Pd<sub>3</sub>Cu<sub>13</sub> in Amm2, No. 38 / DFT (r2SCAN) / net magnetic moment μ 0.00 μ_B/atom
Fe<sub>5</sub>Ni<sub>4</sub> in I4/mmm, No. 139 / DFT (r2SCAN) / net magnetic moment μ 1.89 μ_B/atom
Pr<sub>2</sub>CuBi<sub>4</sub> in P-4m2, No. 115 / r2SCAN+rVV10 (remark: 4f moments left out) / net magnetic moment μ 0.00 μ_B/atom
gamma-Ag2WO4 in Fd-3m / DFT (r2SCAN) / net magnetic moment μ 0.00 μ_B/atom
UO<sub>2</sub>F<sub>2</sub> (uranyl fluoride) in R-3m, No. 166 / HSE06+D3 / net magnetic moment μ 0.00 μ_B/atom
SrSn<sub>3</sub>Se<sub>4</sub> in Pm-3m, No. 221 / r2SCAN+rVV10 / net magnetic moment μ 0.00 μ_B/atom
Zr<sub>2</sub>SnO<sub>6</sub> in P-31m, No. 162 / B3LYP / net magnetic moment μ 0.00 μ_B/atom
Er<sub>5</sub>Pt<sub>2</sub>Tl<sub>4</sub> in Pbam, No. 55 / DFT (r2SCAN) (remark: 4f moments left out) / net magnetic moment μ 0.00 μ_B/atom
Zr<sub>2</sub>TaC in R-3m, No. 166 / DFT (r2SCAN) / net magnetic moment μ 0.00 μ_B/atom
La<sub>3</sub>AgSiS<sub>7</sub> in P6<sub>3</sub>, No. 173 / DFT (r2SCAN) / net magnetic moment μ 0.00 μ_B/atom
ordered CdTe<sub>0.8</sub>S<sub>0.2</sub> in I-4, No. 82 / DFT (r2SCAN) / net magnetic moment μ 0.00 μ_B/atom
BaPb3Te4 in Cmmm / r2SCAN+rVV10 / net magnetic moment μ 0.00 μ_B/atom
Cu<sub>3</sub>HgTe<sub>2</sub> in C2/m, No. 12 / r2SCAN+rVV10 / net magnetic moment μ 0.00 μ_B/atom
RuSb in Pnma, No. 62 / DFT (PBEsol) / net magnetic moment μ 0.00 μ_B/atom
Sc<sub>6</sub>O in P-31m, No. 162 / DFT (r2SCAN) / net magnetic moment μ 0.00 μ_B/atom
Ni<sub>6</sub>SiAs in P4/mmm, No. 123 / DFT (r2SCAN) / net magnetic moment μ 0.00 μ_B/atom
triclinic Au₂ThF₈ in P-1 / r2SCAN+rVV10 / net magnetic moment μ 0.00 μ_B/atom
BaB<sub>6</sub> (barium hexaboride) in Pm-3m, No. 221 / DFT (r2SCAN) / net magnetic moment μ 0.00 μ_B/atom
CaTi<sub>2</sub>N<sub>3</sub> in P-3m1, No. 164 / DFT (r2SCAN) / net magnetic moment μ 0.00 μ_B/atom
Sc<sub>3</sub>NbP<sub>2</sub> in Pmc2<sub>1</sub>, No. 26 / DFT (r2SCAN) / net magnetic moment μ 0.01 μ_B/atom
TiGeO<sub>3</sub> in R-3, No. 148 / DFT (r2SCAN) / net magnetic moment μ 0.00 μ_B/atom
NbRhP in Pnma / DFT (r2SCAN) / net magnetic moment μ 0.00 μ_B/atom
Mo2Si4O7(PO4)4 in P-1 / r2SCAN+U / net magnetic moment μ 0.00 μ_B/atom
gamma-dicalcium silicate in Pnma, No. 62 / r2SCAN+U / net magnetic moment μ 0.00 μ_B/atom
SrIr<sub>2</sub>O<sub>6</sub> in P-31m, No. 162 / DFT (r2SCAN) (remark: the magnetic order is undecided) / net magnetic moment μ 0.00 μ_B/atom
LaNi<sub>2</sub>In<sub>2</sub> in C2/m, No. 12 / DFT (r2SCAN) / net magnetic moment μ 0.00 μ_B/atom
CaCd<sub>3</sub>Se<sub>4</sub> in P-43m, No. 215 / r2SCAN+rVV10 / net magnetic moment μ 0.00 μ_B/atom
PbGa<sub>2</sub>I<sub>6</sub> in R3, No. 146 / hybrid DFT (HSE06) / net magnetic moment μ 0.00 μ_B/atom
tetragonal double perovskite Sr₂CdWO₆ / DFT (r2SCAN) / net magnetic moment μ 0.00 μ_B/atom
AgMgGaSe<sub>3</sub> in C222, No. 21 / r2SCAN+rVV10 / net magnetic moment μ 0.00 μ_B/atom
Y<sub>3</sub>VO<sub>6</sub> in Ibca, No. 73 / DFT (r2SCAN) (remark: the magnetic order is undecided) / net magnetic moment μ 0.20 μ_B/atom
VIr8 in I4/mmm / r2SCAN+rVV10 / net magnetic moment μ 0.00 μ_B/atom